DFT results

Ga2AlAs3 (Imm2), (100) surface, 10.1 Å film | rev-vdW-DF2 | electron affinity 4.46 eV
Hf2S4Te2Zr (C2/m, #12) | PBE+D3(BJ) | elastic Debye temperature 215.4 K
BaO6PbS2 (P2_1/m, #11) | LDA (remark: doubtful: it includes the strain energy of another functional's geometry) | energy of mixing from PbSO3 and BaSO3 in the Pnma structure -1.454 meV/atom
MnS2Zn (Cm, #8) | PBE | largest spin moment on one atom 3.893 μB